Calculated properties

## SnZrHfS6 in Cm, #8, +1% biaxial strain in the (001) plane
rVV10 results
remark: without LO-TO splitting
top optical phonon: 316 cm⁻¹

## B3N2As in C222, #21
r2SCAN meta-GGA results
density: 4.537 g/cm³
mean distance to the nearest neighbour: 1.704 Å
lattice constant a: 4.055 Å
lattice constant b: 12.09 Å
lattice constant c: 4.044 Å
mean distance from the As site to its 4 nearest neighbours: 1.927 Å

## Ba2Zn2SiPb in P-6m2, +2.25% shear strain between [1-100] and [11-20]
DFT (PBEsol) results
density of states within about 0.2 eV of the Fermi level: 0.365 states/eV per atom
energy relative to the unstrained cell: 1.406 meV/atom
shear stress: 0.653 GPa

## Pt2LuLa in Amm2, #38
PET-MAD-S 1.6 (machine-learned potential) results
volume: 22.8 Å³ per atom

## Ga5AgZr in P4/mmm, #123
DFT (PBEsol) results
remark: without LO-TO splitting
top optical phonon: 222 cm⁻¹

## TiAg2BeSe4 in I-4, #82, at 1 GPa
CAM-B3LYP results
computed band gap: 4.76 eV

## ZnPt2In in Pmm2, -0.5% biaxial strain in the (010) plane
MACE-MPA-0 (machine-learned potential) results
remark: without LO-TO splitting
top optical phonon: 178 cm⁻¹

## Sn3MgO4 in Pmm2, #25
rVV10 results
lowest optical phonon at the zone centre (negative if imaginary): 72.96 cm⁻¹